Simulation summary

[r2SCAN meta-GGA] K4In4Ge19(111) surface (P-43n, no. 218) (remark: may be polar): surface energy σ = 0.7 J/m²
[r2SCAN meta-GGA] TaB (Cmcm), (111) surface: surface energy σ = 3.3 J/m²